{"formula": "orthorhombic ordered Cd0.5Zn0.5S", "sg": "Pmc21", "case": "S_Zn", "xc": "r2SCAN with HSE06 band edges", "remark": "further charges may be stable", "ZPL for capture of a valence-band hole (initial charge state -2) [eV]": 1.64, "lattice relaxation energy for hole capture by the -2 charge state [eV]": 0.45, "mean phonon energy of the q → q + 1 hole-capture transition with q = -2 [meV]": 22, "lower bound to the Huang-Rhys S factor for hole capture at a centre in charge state -2": 20.7, "classical barrier ΔE_b for non-radiative hole capture in the -2 charge state [eV]": 0.78, "luminescence band maximum for radiative capture of a hole by the defect with charge -2 [eV]": 1.19}